According to DFT-PBEsol, a single Cu adatom on bare monoclinic ZrO2(-111) (unreacted with the surface) (remark: the same calculation in r2SCAN+rVV10 missed its lab check) has a −E_ads, relative to the free atom (positive for stable adsorption) of 1.44 eV.

At the scalar-relativistic ωB97M-V level, a neutral Sc atom interacting with a neutral Ga atom in vacuum (lowest electronic state found, head-on collision, by centre-of-mass energy) (remark: not checked against measurements) shows a distance of closest approach r_0 at E = 1 eV of 2.065 Å, a distance of closest approach r_0 at E = 3 eV of 1.861 Å, a distance of closest approach r_0 at E = 10 eV of 1.556 Å, a distance of closest approach r_0 at E = 30 eV of 1.280 Å, a distance of closest approach r_0 at E = 100 eV of 0.994 Å and a distance of closest approach r_0 at E = 300 eV of 0.740 Å.

At the DFT-r2SCAN level, a La-for-Hf substitution in ordered Hf0.5Zr0.5O2 in Pc, no. 7 (an ordered alloy, in its lowest form at each charge) (remark: not checked against measurements) shows a V_rel (q = -1, E_F = VBM) of 14.8 Å^3, a ΔV_rel (q = -1, E_F = E_C) of 12.8 Å^3, a gradient of formation energy against tensile biaxial strain, (001) plane, charge -1, p-type limit (E_F at VBM) of -263 meV/% and a formation energy change per unit tensile strain under [100] uniaxial stress, q = -1, E_F at the valence band maximum of -56 meV/%.

At the scalar-relativistic MP2 level, a neutral Al atom interacting with a neutral Ga atom in vacuum (lowest electronic state found, relative to the separate atoms) (remark: not checked against measurements) shows a pair interaction energy at an interatomic distance of 0.2 Å of 7704.3 eV, a pair interaction energy at an interatomic distance of 0.25 Å of 4856.4 eV, a pair interaction energy at an interatomic distance of 0.3 Å of 3176.2 eV, a pair interaction energy at an interatomic distance of 0.35 Å of 2150.3 eV, a pair interaction energy at an interatomic distance of 0.4 Å of 1497.6 eV and a pair interaction energy at an interatomic distance of 0.45 Å of 1075.0 eV.

At the transition-state theory on r2SCAN+rVV10 level, a single W adatom on W(110) with Mg in a quarter of its top layer (remark: not checked against measurements; the added element's arrangement is assumed) shows a site-to-site jump frequency per path along the easiest direction at 25 °C of 2.4e-34 s⁻¹, a site-to-site jump frequency per path along the easiest direction at 100 °C of 5.1e-25 s⁻¹, a site-to-site jump frequency per path along the easiest direction at 250 °C of 2.2e-14 s⁻¹ and a site-to-site jump frequency per path along the easiest direction at 400 °C of 1.7e-08 s⁻¹.

According to ωB97M-V//ωB97X-D3(BJ), gaseous IrCp(cod) (name: (1,5-cyclooctadiene)(cyclopentadienyl)iridium) has a C 2p component of the MO emptied upon vertical ionization of 70 %, an Ir 5d component of the MO emptied upon vertical ionization of 21 %, a H 1s component of the MO emptied upon vertical ionization of 5 % and a root-mean-square (RMS) radius of the orbital from which the electron is removed in vertical ionization of 2.2 Å.

At the DFT-r2SCAN level, a Si vacancy in hafnium(IV) silicate in I41/amd, no. 141 (net spin 1 μB at charge -1 and 2 μB at charge -2, in a metastable form at charge -2) (remark: one charge is never the lowest (negative U); a lower electronic state was found; such energies were too low in their lab check) shows a vertical optical transition energy for electron ionization at q = -2 of 1.90 eV and a photon energy of vertical emission on hole capture at charge -2, if radiative of 4.10 eV.

At the transition-state theory on optB88-vdW//r2SCAN+rVV10 level, the reaction [C5H14NSi]* + Ru(EtCp)2 → EtCp* + [C5H14NSi]Ru(EtCp)* (Ru(EtCp)2 = bis(ethylcyclopentadienyl)ruthenium) at a full inhibitor layer of (dimethylamino)trimethylsilane (bound by SiMe3(NMe2) → SiC5H14N* + ½ H2; 2.0 per nm²) on clean (110) facet of Mo (1.54 nm² cell, gas at 10 Pa) (remark: not checked against measurements; from a constrained structure, not a true saddle; the final products' energy is unknown; with estimated vibrations) shows a log10 of the net turnover frequency in s⁻¹ at 150 °C, neglecting competing reactions of -43.0, a log10 of the net turnover frequency in s⁻¹ at 250 °C, neglecting competing reactions of -35.1 and a log10 of the net turnover frequency in s⁻¹ at 350 °C, neglecting competing reactions of -29.7.